formula	symmetry	functional	remark	enthalpy of formation [eV per atom]	experiment
Zr2TiPdTe8	Pm, #6	r2SCAN+rVV10	-	-0.78	-
Ni4Cu5	I4/mmm, #139	PBEsol	-	0.02	-
ScCu3Ga2	P6_3/mmc, #194	MACE-MPA-0 (machine-learned potential)	-	-0.31	-
Ba2Y2LiCuSe6	Pm	HSE06	-	-1.95	-
MgZnHf4O10	Amm2, #38	r2SCAN	-	-3.47	-
PdAg5Sn2	P3m1, #156	HSE06	doubtful: it includes the strain energy of another functional's geometry	0.00	-
AuSnAs	C2, #5	r2SCAN	-	-0.10	-
MgY2Zn2Cd2	C2/m, #12	r2SCAN+D3(BJ)-ATM	-	-0.34	-
CoAl3	P4_2/mnm, #136	PBEsol	-	-0.40	CoAl3 (phase not stated): formation enthalpy -36.4 kcal/mol (298 K)
CaCd3Zn2N2As2	Pm, #6	WC	doubtful: it includes the strain energy of another functional's geometry	-0.17	-
MoAl4	I4/m, #87	LDA	doubtful: it includes the strain energy of another functional's geometry	-0.22	-
BiSbV2O8	Pnc2, #30	r2SCAN	-	-2.10	-
In4GaNAs4	I-4, #82	PET-OMat-S (machine-learned potential)	-	-0.16	-
CuGePS	R3m, #160	r2SCAN	-	-0.30	-
Zr3Pt2NiAl3	P-62m, #189	LDA	doubtful: it includes the strain energy of another functional's geometry	-0.93	-
Ti2Bi	I4/mmm, #139	r2SCAN+SOC	-	-0.17	-
In2HfCl2Br4	C2/m, #12	optB88-vdW	doubtful: it includes the strain energy of another functional's geometry	-1.57	-
Ti5Cr3N8	P4mm, #99	vdW-DF2	doubtful: it includes the strain energy of another functional's geometry	-1.37	-
NbW3Mo2	Imma, #74	MS0	doubtful: it includes the strain energy of another functional's geometry	-0.07	-
BeZnTe2	P3m1, #156	r2SCAN+rVV10	-	-0.46	-
In6TeS2Se3	Cm, #8	r2SCAN	doubtful: it includes the strain energy of another functional's geometry	-0.65	-
NaLiH6Si4O12	Cc, #9	PBEsol	-	-2.11	-
VIrCuGa	F-43m, #216	BEEF-vdW	doubtful: it includes the strain energy of another functional's geometry	-0.25	-
YAu2Al2	I4/mmm, #139	r2SCAN+D3(BJ)	-	-0.77	-